PBEsol gives the band of the antisymmetric Hf-O stretch of O bonded to C and Hf (one mode per cell) at the reacting site after the step O-H* + Hf(OEt)4 → O-Hf(OEt)3* + EtOH on α-cristobalite SiO₂(101) with a single-silanol density of 4.9 nm⁻² (1.6 nm² cell) (remark: not checked against measurements; the product may have lower forms; rough, from few k-points) an absolute IR intensity A per cell (E ∥ surface, both directions summed) of 85 km/mol.